DFT results

RuRhGa2 [Fm-3m] by PBEsol → ρ 10.68 g/cm^3, average nearest-neighbour interatomic distance 2.589 angstrom, a 5.978 angstrom, average nearest-neighbor distance at the 8-coordinate Rh site 2.589 angstrom
ZnHgSeTe [P3m1] by PBEsol → ρ 6.910 g/cm^3, average nearest-neighbour interatomic distance 2.547 angstrom, a 4.309 angstrom, unit-cell parameter c 7.060 angstrom, average nearest-neighbor distance at the 4-coordinate Zn site 2.586 angstrom
InAl2GaN3Sb [P1] by r2SCAN → ρ 5.349 g/cm^3, average nearest-neighbour interatomic distance 2.008 angstrom, a 6.414 angstrom, length of lattice vector b 6.524 angstrom, unit-cell parameter c 7.074 angstrom, average nearest-neighbor distance at the 4-coordinate N site 2.066 angstrom
CaMnIrP2 (calcium manganese iridium phosphide) [I-4m2] by PBEsol → ρ 7.660 g/cm^3, average nearest-neighbour interatomic distance 2.450 angstrom, a 3.963 angstrom, unit-cell parameter c 9.640 angstrom, average nearest-neighbor distance at the 4-coordinate Ir site 2.295 angstrom
HfMoC2 (hafnium molybdenum carbide) [R3m] by PBE → ρ 8.684 g/cm^3, average nearest-neighbour interatomic distance 2.032 angstrom, a 3.436 angstrom, unit-cell parameter c 16.74 angstrom, average nearest-neighbor distance at the 4-coordinate Mo site 2.028 angstrom
zinc-blende indium(III) arsenide by PBEsol → ρ 5.587 g/cm^3, average nearest-neighbour interatomic distance 2.636 angstrom, a 6.087 angstrom, smallest separation between any indium atom and another atom 2.636 angstrom [expt.: density = 5.667 g/cm³ (zincblende), a = 6.05 Å (single crystal, 300 K)]
CrSO6 [P4mm] by PBEsol → ρ 3.029 g/cm^3, average nearest-neighbour interatomic distance 1.552 angstrom, a 4.647 angstrom, unit-cell parameter c 4.571 angstrom, average nearest-neighbor distance at the 5-coordinate S site 1.572 angstrom
ordered InP0.5As0.5 [F-43m], (001) in-plane biaxial strain of -2.4% by PBEsol → ρ 5.351 g/cm^3, average nearest-neighbour interatomic distance 2.552 angstrom, minimum first-shell coordination distance d_min of As 2.579 angstrom, longest As bond length in the first coordination shell 2.600 angstrom, relative change in the (001) interplanar spacing 2.639 %